DFT results

At the DFT (PBE) level, wurtzite cuprous iodide (+1.6% uniaxial strain parallel to [0001]) shows an energy relative to the unstrained cell of 1.239 meV/atom and a uniaxial stress, positive in tension of 0.961 GPa.
According to WC, Sr2ZrMnO6 (P4/mmm) (remark: not the ground state) has a largest spin moment on one atom of 2.730 μB.
At the MACE-MPA-0 (machine-learned potential) level, BeZn$_{2}$ (Amm2, orthorhombic) (-1% equibiaxial strain in (100)) shows an energy relative to the unstrained cell of 1.027 meV/atom and a mean in-plane stress, positive in tension of -1.352 GPa.
According to DFT (PBE), SnF2 (P41212) (+2% biaxial strain in the (110) plane, other dimensions held) has a mean distance to the nearest neighbour of 2.113 Å, a shortest distance from Sn to its first shell of neighbours of 2.113 Å and a longest distance from Sn to its first shell of neighbours of 2.371 Å.